Calculated properties

rev-vdW-DF2 gives the reaction Ti(N(CH3)2)* → Ti(CH3NCH2)* + H* on Si-terminated TiSi(210) (axes b < c < a) (remark: this method missed its lab check; the barrier may be too low, as DFT didn't follow the whole path) an activation barrier from the adsorbed reactant of 0.72 eV. rev-vdW-DF2 predicts that the reaction Ti(HBr)(NH)Br2* → Ti(NH)Br2* + HBr* on N/Ti-terminated TiN(100) (remark: this method missed its lab check; freeing the products takes more than this barrier; a reactant or product has no intact minimum) has an activation barrier from the adsorbed reactant of 0.09 eV.